DFT results

AlBP2 (space group P-3m1, no. 164), under an applied pressure of 1 GPa / r²SCAN+D4 / density of states within about 0.2 eV of the Fermi level 0.282 states/eV per atom
Au4Cu5Sn3 (space group P3m1, no. 156) / DFT-PBEsol / density 12.41 g/cm³ / mean distance to the nearest neighbour 2.699 Å / lattice constant a 4.522 Å / lattice constant c 11.04 Å / mean distance from the Au site to its first shell of neighbours 2.844 Å
monoclinic BaBiO3 (space group C2/m) / DFT-PBEsol / density 7.934 g/cm³ / mean distance to the nearest neighbour 2.265 Å / lattice constant a 10.63 Å / lattice constant b 6.137 Å / lattice constant c 6.202 Å / β of the conventional cell 125.3 °; vs observed: a = 4.354 Å (perovskite, pseudo-cubic cell parameter of monoclinic crystal, powder x-ray diffraction, on the paper's own axes); BaBiO3 (orthorhombic): density 7.88 g/cm³
Sb, two-dimensional (2D) nanosheet / HSE06@PBE / calculated band gap 1.74 eV